Relaxed structures from a DFT study of one Re atom on free-standing monolayer 1H-MoS2 with three empty S columns about one ring

They can include metastable forms and reference structures, such as a clean host or a free molecule. Learned potentials proposed many of the starting structures, and made any amorphous part.

A slab (Mo27ReS48, net moment 1 μB), relaxed in r2SCAN+rVV10:
76
Lattice="14.2758 8.2421 0 -14.2758 8.2421 0 0 0 17" pbc="T T F"
S 0.036 3.601 6.849
S -3.104 14.645 6.851
S -3.122 3.564 7.007
S 3.17 3.616 6.977
S 6.348 3.667 7.001
S -4.797 6.384 7.01
S -1.592 6.357 7.006
S 1.603 6.422 6.982
S 4.776 6.43 7
S 7.97 6.434 7.006
S -8.055 6.452 7.031
S -6.39 9.143 7.004
S -3.186 9.125 7
S -0.007 9.145 7.001
S -9.65 9.183 7.009
S 3.157 9.196 7.004
S 6.344 9.196 7.01
S 9.623 9.155 7.008
S -4.765 11.876 6.983
S -1.551 11.923 6.977
S 7.894 11.921 7.012
S 1.493 11.999 7.01
S 4.655 11.984 7.031
S 2.851 14.832 7.038
Mo 0.39 1.821 8.357
Mo -1.386 15.228 8.36
Mo -1.55 4.493 8.536
Mo 1.601 4.561 8.502
Mo 4.767 4.586 8.549
Mo 0.001 7.296 8.547
Mo 9.605 7.329 8.537
Mo -1.593 10.054 8.549
Mo -6.323 12.827 8.547
Mo -3.154 12.809 8.503
Mo 3.038 1.849 8.553
Mo -4.763 4.544 8.552
Mo -6.405 7.322 8.563
Mo -3.186 7.286 8.556
Mo 3.176 7.344 8.551
Mo 6.368 7.35 8.557
Mo -9.686 7.389 8.577
Mo 11.22 10 8.604
Mo -7.973 10.081 8.557
Mo -4.777 10.053 8.552
Mo 1.554 10.098 8.558
Mo 4.727 10.119 8.564
Mo 7.954 10.086 8.552
Mo -0.088 12.92 8.553
Mo 3.029 12.927 8.578
Mo 6.276 12.855 8.566
Mo 1.35 15.7 8.618
Re 13.151 8.888 9.767
S 0.083 3.433 10.043
S -2.936 14.687 10.046
S -3.121 3.587 10.111
S 3.143 3.638 10.097
S 6.352 3.674 10.101
S -1.576 6.337 10.095
S -4.789 6.38 10.105
S 1.593 6.379 10.091
S 4.772 6.423 10.104
S 7.994 6.43 10.095
S -8.043 6.45 10.11
S -3.182 9.131 10.104
S -0.011 9.137 10.101
S 9.604 9.143 10.111
S -9.649 9.205 10.11
S -6.384 9.155 10.112
S 3.15 9.184 10.112
S 6.351 9.191 10.106
S -4.734 11.906 10.092
S -1.584 11.934 10.098
S 7.904 11.915 10.102
S 1.475 11.987 10.11
S 4.663 11.973 10.11
S 2.877 14.817 10.151

A slab (Mo27ReS48, net moment 3 μB), relaxed in r2SCAN+rVV10:
76
Lattice="14.2758 8.2421 0 -14.2758 8.2421 0 0 0 17" pbc="T T F"
S -3.094 14.644 6.849
S 0.047 3.595 6.855
S -3.109 3.563 7.01
S 3.181 3.614 6.978
S -6.37 3.678 7.013
S -4.785 6.383 7.011
S -1.58 6.355 7.008
S 1.614 6.42 6.984
S 4.787 6.429 7.001
S 7.981 6.433 7.007
S -8.043 6.451 7.032
S -11.412 6.589 7.037
S -6.378 9.143 7.004
S -3.174 9.124 7.001
S 0.005 9.143 7.002
S -9.639 9.182 7.01
S 3.169 9.194 7.004
S 6.356 9.195 7.011
S 9.636 9.154 7.009
S -7.916 11.908 7.002
S -4.753 11.875 6.983
S -1.54 11.921 6.977
S 1.505 11.998 7.009
S 4.667 11.982 7.032
Mo 0.4 1.818 8.366
Mo -1.374 15.226 8.356
Mo -1.538 4.492 8.539
Mo 1.612 4.559 8.505
Mo 4.778 4.585 8.55
Mo 0.012 7.295 8.548
Mo 9.616 7.328 8.537
Mo -1.582 10.054 8.549
Mo -6.311 12.826 8.548
Mo -3.143 12.808 8.503
Mo -3.044 1.758 8.607
Mo 3.05 1.848 8.555
Mo -4.751 4.544 8.553
Mo -7.988 4.612 8.567
Mo -6.393 7.321 8.564
Mo -3.174 7.285 8.558
Mo 3.187 7.343 8.552
Mo 6.379 7.349 8.557
Mo -9.674 7.388 8.578
Mo -12.914 7.455 8.617
Mo -7.961 10.08 8.558
Mo -4.766 10.052 8.552
Mo 1.566 10.097 8.558
Mo 4.739 10.118 8.564
Mo 7.965 10.085 8.553
Mo -0.076 12.919 8.553
Mo 3.04 12.926 8.577
Re 13.157 8.882 9.771
S 0.095 3.434 10.049
S -2.923 14.687 10.044
S -3.11 3.586 10.113
S 3.155 3.637 10.099
S -6.361 3.672 10.103
S 6.364 3.673 10.102
S -1.565 6.337 10.097
S -8.031 6.45 10.11
S -4.778 6.379 10.107
S 1.604 6.379 10.093
S 4.784 6.422 10.105
S 8.006 6.429 10.096
S -3.17 9.131 10.105
S 0.001 9.137 10.102
S 9.615 9.142 10.113
S -9.637 9.204 10.111
S -6.372 9.154 10.113
S 3.162 9.184 10.113
S 6.362 9.19 10.106
S -4.721 11.906 10.092
S -1.572 11.934 10.098
S 1.486 11.986 10.11
S 4.674 11.972 10.11
S -11.388 6.574 10.151

A slab (Mo27ReS48, net moment 3 μB), relaxed in r2SCAN+rVV10:
76
Lattice="14.2758 8.2421 0 -14.2758 8.2421 0 0 0 17" pbc="T T F"
S -11.137 6.491 6.849
S 11.134 6.491 6.849
S -0.001 3.314 7.038
S -3.134 3.554 7.009
S 3.131 3.554 7.009
S -6.356 3.682 7
S 6.354 3.682 7
S -1.566 6.3 7.031
S 1.564 6.3 7.031
S -7.909 6.438 6.981
S -4.73 6.397 7.003
S 4.727 6.397 7.003
S 7.907 6.438 6.981
S -0.001 9.137 7.012
S -9.556 9.198 6.976
S -6.316 9.181 6.999
S -3.136 9.156 7.009
S 3.134 9.156 7.009
S 6.313 9.181 6.999
S 9.553 9.198 6.976
S -4.715 11.945 7.005
S 4.713 11.945 7.005
S -1.532 12.017 7.006
S 1.53 12.017 7.006
Mo -12.501 7.687 8.358
Mo 12.498 7.687 8.358
Mo -7.953 4.613 8.546
Mo 7.951 4.613 8.546
Mo -9.522 7.366 8.502
Mo 9.519 7.366 8.502
Mo -7.917 10.095 8.548
Mo 7.915 10.095 8.548
Mo -3.122 12.914 8.535
Mo 3.12 12.913 8.535
Mo -0.001 1.58 8.619
Mo -1.563 4.42 8.577
Mo 1.56 4.42 8.577
Mo -4.75 4.558 8.556
Mo 4.748 4.558 8.556
Mo -6.324 7.339 8.551
Mo -3.145 7.295 8.563
Mo -0.001 7.268 8.566
Mo 3.143 7.295 8.563
Mo 6.322 7.339 8.551
Mo -11.151 9.967 8.553
Mo 11.149 9.966 8.553
Mo -4.723 10.1 8.556
Mo -1.561 10.106 8.551
Mo 1.558 10.106 8.551
Mo 4.721 10.1 8.556
Mo -0.001 12.977 8.603
Re -0.001 15.204 9.767
S -11.257 6.616 10.044
S 11.255 6.617 10.044
S -3.154 3.544 10.109
S 3.151 3.544 10.109
S -6.364 3.682 10.1
S 6.362 3.682 10.1
S -1.571 6.312 10.109
S 1.569 6.312 10.109
S -7.951 6.45 10.09
S -4.743 6.396 10.111
S 4.741 6.396 10.111
S 7.949 6.45 10.09
S -0.001 9.148 10.101
S -9.55 9.163 10.097
S -6.323 9.182 10.103
S -3.137 9.165 10.105
S 3.134 9.165 10.105
S 6.321 9.182 10.104
S 9.547 9.163 10.097
S -4.706 11.969 10.094
S -1.552 12.006 10.11
S 1.549 12.006 10.11
S 4.704 11.969 10.094
S -0.001 3.344 10.151

A slab (Mo27ReS48, net moment 3 μB), relaxed in r2SCAN+rVV10:
76
Lattice="14.2758 8.2421 0 -14.2758 8.2421 0 0 0 17" pbc="T T F"
S -1.569 11.916 6.842
S 1.485 11.969 6.848
S 2.895 14.796 6.834
S -3.123 3.561 6.868
S 3.14 3.579 6.909
S -1.566 6.286 6.885
S 1.592 6.307 6.897
S -8.029 6.426 6.867
S -4.782 6.358 6.867
S 4.779 6.384 6.874
S 8.013 6.412 6.869
S -6.374 9.139 6.864
S -3.171 9.107 6.858
S -0.002 9.099 6.862
S 3.155 9.144 6.858
S 9.614 9.138 6.861
S -9.645 9.176 6.888
S 6.358 9.159 6.866
S -7.919 11.891 6.876
S -4.719 11.896 6.863
S 4.678 11.941 6.859
S 7.908 11.887 6.874
S -2.899 14.689 6.853
S 0.064 3.26 6.992
Mo -1.1 0.851 7.108
Mo -4.762 4.524 8.425
Mo 4.774 4.552 8.436
Mo -6.391 7.303 8.412
Mo -3.176 7.263 8.412
Mo 0.007 7.257 8.425
Mo 3.179 7.301 8.422
Mo 6.384 7.32 8.415
Mo 9.651 7.318 8.408
Mo -9.664 7.358 8.408
Mo -4.756 10.046 8.411
Mo -1.58 10.038 8.406
Mo 11.194 9.992 8.402
Mo -7.959 10.061 8.425
Mo 1.556 10.074 8.402
Mo 4.732 10.085 8.406
Mo 7.956 10.056 8.426
Mo -6.303 12.81 8.415
Mo -3.124 12.825 8.426
Mo 6.285 12.827 8.408
Mo -0.097 12.931 8.384
Mo 3.045 12.898 8.385
Re -1.313 15.247 8.441
Mo 1.321 15.644 8.37
Mo 3.041 1.795 8.464
Mo -1.558 4.442 8.455
Mo 1.593 4.49 8.499
Mo 0.397 1.705 8.776
S -8.035 6.423 9.948
S 8.018 6.416 9.949
S 4.66 11.95 9.938
S 1.487 11.985 9.934
S 2.877 14.788 9.936
S -3.141 3.557 9.986
S 3.184 3.583 10.022
S -1.589 6.33 9.965
S -4.787 6.368 9.964
S 1.606 6.377 9.994
S 4.788 6.403 9.975
S -9.624 9.149 9.983
S -6.363 9.132 9.968
S -3.168 9.114 9.96
S -0.001 9.123 9.959
S 9.613 9.113 9.981
S 3.153 9.165 9.96
S 6.345 9.161 9.962
S -7.903 11.894 9.974
S -4.723 11.889 9.969
S -1.542 11.924 9.966
S 7.897 11.893 9.964
S -2.943 14.707 10.018
S 0.014 3.576 10.166

A slab (Mo27ReS48, net moment 3 μB), relaxed in r2SCAN+rVV10:
76
Lattice="14.2758 8.2421 0 -14.2758 8.2421 0 0 0 17" pbc="T T F"
S -0.001 3.336 6.849
S -3.153 3.538 6.889
S 3.151 3.537 6.89
S -6.364 3.676 6.898
S 6.362 3.675 6.898
S -1.571 6.305 6.89
S 1.569 6.305 6.89
S -7.951 6.443 6.908
S -4.743 6.39 6.887
S 4.741 6.389 6.887
S 7.949 6.443 6.907
S -0.001 9.14 6.897
S -9.55 9.157 6.902
S -6.323 9.175 6.894
S -3.136 9.158 6.893
S 3.134 9.157 6.894
S 6.321 9.175 6.894
S 9.548 9.157 6.9
S -4.706 11.962 6.903
S -1.551 11.998 6.887
S 1.55 11.998 6.888
S 4.704 11.962 6.904
S -11.26 6.611 6.956
S 11.254 6.609 6.951
Re 0.004 15.196 7.231
Mo -0.001 1.574 8.383
Mo -1.563 4.413 8.422
Mo 1.561 4.413 8.423
Mo -4.75 4.551 8.441
Mo 4.748 4.551 8.442
Mo -6.324 7.332 8.447
Mo -3.145 7.288 8.436
Mo -0.001 7.261 8.433
Mo 3.143 7.288 8.436
Mo 6.322 7.332 8.447
Mo -11.152 9.961 8.447
Mo 11.15 9.96 8.445
Mo -4.723 10.094 8.442
Mo -1.56 10.099 8.447
Mo 1.558 10.098 8.447
Mo 4.721 10.093 8.443
Mo 7.915 10.089 8.45
Mo -0.001 12.969 8.393
Mo -7.953 4.607 8.452
Mo 7.951 4.607 8.451
Mo -9.522 7.36 8.497
Mo 9.52 7.36 8.494
Mo -7.917 10.089 8.45
Mo -3.121 12.907 8.461
Mo 3.12 12.907 8.463
Mo -12.501 7.682 8.645
Mo 12.5 7.681 8.635
S -0.002 3.308 9.963
S -3.134 3.547 9.989
S 3.132 3.547 9.991
S -6.356 3.675 9.998
S 6.355 3.676 9.998
S -1.567 6.293 9.968
S 1.564 6.294 9.968
S -7.909 6.431 10.017
S -4.73 6.39 9.995
S 4.728 6.39 9.995
S 7.908 6.431 10.016
S -3.136 9.15 9.988
S -0.001 9.13 9.987
S 3.134 9.15 9.989
S -9.555 9.191 10.022
S -6.315 9.175 9.999
S 6.314 9.174 9.999
S 9.554 9.191 10.021
S -4.714 11.939 9.992
S 4.713 11.938 9.993
S -1.532 12.011 9.99
S 1.529 12.01 9.991
S 11.137 6.486 10.146
S -11.136 6.484 10.151
